[HSE06+SOC] ZnInGaTe2Se2 in P1, positive charge carriers (holes): Seebeck coefficient (1e+18 cm⁻³ doping, 300 K) = 442 μV/K, Seebeck coefficient (1e+19 cm⁻³ doping, 300 K) = 254 μV/K, Seebeck coefficient (1e+20 cm⁻³ doping, 300 K) = 117 μV/K, Seebeck coefficient (1e+21 cm⁻³ doping, 300 K) = 48 μV/K
[r²SCAN+SOC] Ag4(SO4)Te in P213, holes (remark: The undoped crystal's own electrons and holes change the coefficient by 10 μV/K or more up to 10¹⁸ per cm³ at 900 K, and the second set's often at heavier doping and lower temperature too. Those values hang on the gap, and on giving electrons and holes the same relaxation time. r2SCAN usually makes a gap too narrow. HSE06 gives these bands a gap of 1.73 eV; The holes are so heavy that they may hop rather than move in bands, which the calculation assumes): Seebeck coefficient (1e+18 cm⁻³ doping, 300 K) = 720 μV/K, Seebeck coefficient (1e+19 cm⁻³ doping, 300 K) = 522 μV/K, Seebeck coefficient (1e+20 cm⁻³ doping, 300 K) = 323 μV/K, Seebeck coefficient (1e+21 cm⁻³ doping, 300 K) = 127 μV/K
[HSE06+SOC] barium titanate (BaTiO3) in C2221, positive charge carriers (holes): Seebeck coefficient (1e+18 cm⁻³ doping, 300 K) = 596 μV/K, Seebeck coefficient (1e+19 cm⁻³ doping, 300 K) = 399 μV/K, Seebeck coefficient (1e+20 cm⁻³ doping, 300 K) = 213 μV/K, Seebeck coefficient (1e+21 cm⁻³ doping, 300 K) = 106 μV/K
[r²SCAN+SOC] La6Al2SiS14 in P3, n-type carriers: Seebeck coefficient (1e+18 cm⁻³ doping, 300 K) = -544 μV/K, Seebeck coefficient (1e+19 cm⁻³ doping, 300 K) = -347 μV/K, Seebeck coefficient (1e+20 cm⁻³ doping, 300 K) = -162 μV/K, Seebeck coefficient (1e+21 cm⁻³ doping, 300 K) = -22 μV/K
[HSE06+SOC] Hf2N2S in P-3m1, positive charge carriers (holes): Seebeck coefficient (1e+18 cm⁻³ doping, 300 K) = 389 μV/K, Seebeck coefficient (1e+19 cm⁻³ doping, 300 K) = 201 μV/K, Seebeck coefficient (1e+20 cm⁻³ doping, 300 K) = 67 μV/K
[HSE06+SOC] Na2SnTeO6 in P21/c, positive charge carriers (holes): Seebeck coefficient (1e+18 cm⁻³ doping, 300 K) = 762 μV/K, Seebeck coefficient (1e+19 cm⁻³ doping, 300 K) = 564 μV/K, Seebeck coefficient (1e+20 cm⁻³ doping, 300 K) = 368 μV/K, Seebeck coefficient (1e+21 cm⁻³ doping, 300 K) = 184 μV/K
[r²SCAN+SOC] Ca3SnTe4 in P4/mmm, positive charge carriers (holes) (remark: The undoped crystal's own electrons and holes change the coefficient by 10 μV/K or more up to 10¹⁸ per cm³ at 900 K, and the second set's often at heavier doping and lower temperature too. Those values hang on the gap, and on giving electrons and holes the same relaxation time. r2SCAN usually makes a gap too narrow. HSE06 gives these bands a gap of 0.86 eV): Seebeck coefficient (1e+18 cm⁻³ doping, 300 K) = 383 μV/K, Seebeck coefficient (1e+19 cm⁻³ doping, 300 K) = 187 μV/K, Seebeck coefficient (1e+20 cm⁻³ doping, 300 K) = 36 μV/K
[r²SCAN+SOC] Ba3Si4P6 in P21/m, positive charge carriers (holes) (remark: The undoped crystal's own electrons and holes change the coefficient by 10 μV/K or more up to 10¹⁹ per cm³ at 900 K, and the second set's often at heavier doping and lower temperature too. Those values hang on the gap, and on giving electrons and holes the same relaxation time. r2SCAN usually makes a gap too narrow. HSE06 gives these bands a gap of 1.08 eV): Seebeck coefficient (1e+18 cm⁻³ doping, 300 K) = 415 μV/K, Seebeck coefficient (1e+19 cm⁻³ doping, 300 K) = 226 μV/K, Seebeck coefficient (1e+20 cm⁻³ doping, 300 K) = 95 μV/K, Seebeck coefficient (1e+21 cm⁻³ doping, 300 K) = 42 μV/K